Compound & Space group & System & Theory & Electronic density of states near the Fermi level (within about 0.4 eV) [states/eV per atom] \\
\hline
PdCu$_{4}$Sb & F$\bar{4}$3m & neutral antimony-on-palladium antisite, 24-atom cell & HISS & 0.192 \\
Nb$_{5}$Pt$_{3}$O & P6$_{3}$/mcm & neutral platinum-on-niobium antisite (8-fold site), 36-atom cell & LAK & 0.627 \\
IrCuZn$_{6}$ & Pmm2 & neutral iridium-on-zinc antisite (site 3 of 4), 32-atom cell & r²SCAN+SOC & 0.329 \\
TiNbCo$_{4}$Al$_{2}$ & P$\bar{4}$m2 & - & SG4 & 0.839 \\